DFT results

crystal & space group & theory & mean Bader basin volume (Fr) [Å³] & mean Bader basin volume (Rb) [Å³] & mean Bader basin volume (Bi) [Å³] & mean Bader basin volume (Cl) [Å³] \\
\hline
Fr2RbBiCl6 & P21/c & r2SCAN+rVV10 & 45.2 & 27.0 & 19.9 & 37.0 \\